Simulation summary

At the LDA on r2SCAN+rVV10 geometries level, an isolated MgO(110) slab of 10 cation planes built from the B1 (Fm-3m) phase (double-sided adsorption, 1 H2O per side per (2×2) cell of 50 Å²) (remark: not checked against measurements) shows an energy relative to the bulk rock salt (Fm-3m) phase and free H2O at 0 K of 255.3 meV per cation.